[PBEsol on HSE06 bands with spin–orbit coupling] Sc2AlN3 (space group P-3m1), -1% biaxial strain in the (0001) plane: electron mobility at 300 K (mean over directions) = 706.6 cm²/(V s), electron mobility at 300 K (in the strained plane, on average) = 721.4 cm²/(V s), electron mobility at 300 K (normal to the strained plane) = 677.0 cm²/(V s), hole mobility at 300 K (mean over directions) = 442.3 cm²/(V s), hole mobility at 300 K (in the strained plane, on average) = 290.9 cm²/(V s), hole mobility at 300 K (normal to the strained plane) = 745.0 cm²/(V s)
[vdW-DF2] Cs3RbCa4As2Sb2 (space group I4mm): energy of mixing from Cs2Ca2AsSb and Rb2Ca2AsSb in the P4mm structure = 2.047 meV/atom
[PET-MAD-S 1.6 (machine-learned potential)] InLiTe2 (space group R-3m): elastic constant C44 = 24.25 GPa, Poisson's ratio (Hill average) = 0.218, longitudinal speed of sound in a polycrystal = 3.357 km/s, transverse speed of sound in a polycrystal = 2.015 km/s, elastic Debye temperature = 221.0 K
[HSE] Zr3MgN (space group Pmmm), biaxial ε∥ = -1.2%, (100) plane (remark: without LO-TO splitting): top optical phonon = 611 cm-1